At the LDA level, WMoO₆ (space group P4/mmm) (at 7.5 GPa) shows a density of states N(E) averaged over approximately E_F ± 0.2 eV of 0.181 states/eV per atom.
At the rev-vdW-DF2 level, HfTiVS6 (space group P312) shows an E_f of -1.36 eV/atom.
According to r2SCAN, Hf₂TaWCr₈ (space group P4̄m2) has a cell volume per atom of 13.9 Å³ per atom.
According to LDA, a free-standing 2D crystal of TiReSe₄ has a density of states N(E) averaged over approximately E_F ± 0.2 eV of 0.454 states/eV per atom.